Computed values

compound  space group  system  method  result
LaPt4CuGa2  R-3m  -  vdW-DF2  density of states within about 0.2 eV of the Fermi energy 0.461 states/eV per atom
Sn3In  I-42d  -  r²SCAN+rVV10  density of states within about 0.2 eV of the Fermi energy 0.403 states/eV per atom
RuMoSi  P-6m2  -  r²SCAN  density of states within about 0.2 eV of the Fermi energy 0.342 states/eV per atom; average v_F 5.615 10⁵ m/s; G_VRH 94.37 GPa; polycrystalline Young's modulus (Hill) 253.4 GPa; elastic modulus C11 443.6 GPa; elastic modulus C12 308.5 GPa
A15 RhCr3  Pm-3n  (001)-plane biaxial strain: +0.5%  DFT-LDA  density of states within about 0.2 eV of the Fermi energy 1.653 states/eV per atom
FeTi3S6  R-3  -  r²SCAN  density of states within about 0.2 eV of the Fermi energy 0.497 states/eV per atom
AlCr2  I4/mcm  -  GGA-PBEsol  density of states within about 0.2 eV of the Fermi energy 1.123 states/eV per atom
Ge2Sn3C3  Pm  -  rVV10  density of states within about 0.2 eV of the Fermi energy 0.061 states/eV per atom
PdMnFe2  Fm-3m  pressure: 20 GPa  vdW-DF-cx  density of states within about 0.2 eV of the Fermi energy 1.954 states/eV per atom; average v_F 1.685 10⁵ m/s; spin polarization P close to the Fermi level -15.80 %; largest local magnetic moment (spin contribution) 2.303 μB
NbAl6  C2/m  +1.6% uniaxial strain along [001]  TM  density of states within about 0.2 eV of the Fermi energy 0.481 states/eV per atom
Al5Ni4Ru  P4/mmm  uniaxial strain ε = +1.5% along [001]  OFR2  density of states within about 0.2 eV of the Fermi energy 0.439 states/eV per atom
WV3CN2  Imm2  (010)-plane biaxial strain: -1.2%  GGA-PBEsol  density of states within about 0.2 eV of the Fermi energy 0.565 states/eV per atom; strain energy E_s 7.340 meV per atom; mean in-plane stress σ_∥ (positive = tensile) -10.14 GPa
Ti6In2O  P-3m1  started as P-3m1  optB88-vdW  density of states within about 0.2 eV of the Fermi energy 1.110 states/eV per atom
VSeTe  P3m1  -  rev-vdW-DF2  density of states within about 0.2 eV of the Fermi energy 0.701 states/eV per atom; spin polarization P close to the Fermi level 9.18 %; largest local magnetic moment (spin contribution) 1.019 μB
Co3RuNb2  R-3m  (0001)-plane biaxial strain: -1.5%  rMS-RPBEl  density of states within about 0.2 eV of the Fermi energy 1.408 states/eV per atom
Au4CaAs2  R-3m  -  HSE  density of states within about 0.2 eV of the Fermi energy 0.109 states/eV per atom
SiSn  Fm-3m  -  SCAN  density of states within about 0.2 eV of the Fermi energy 0.508 states/eV per atom; average v_F 13.26 10⁵ m/s